Computed values

## Br4PdRb2 (space group #139)
HSE06 results
V/N: 39 Å³ per atom

## ZrIrP (space group F-43m)
r2SCAN results
density: 9.593 g/cc
average nearest-neighbor distance: 2.605 Å
a-axis lattice constant: 6.016 Å
average distance from the P site to its 4 nearest neighbors: 2.605 Å